formula, system, functional, shortest Zn-Zn distance within the cluster [Å], shortest distance to a surface N atom [Å], net Bader charge on the cluster [e], net Hirshfeld spin moment on the cluster [μB], adhesion energy against the free cluster frozen in this shape (positive if bound) [eV]
Zn_5/GaN(10-10) (clean surface), lowest flat-lying form, r2SCAN+rVV10, 2.39, 1.95, 1.33, 0.0, 6.70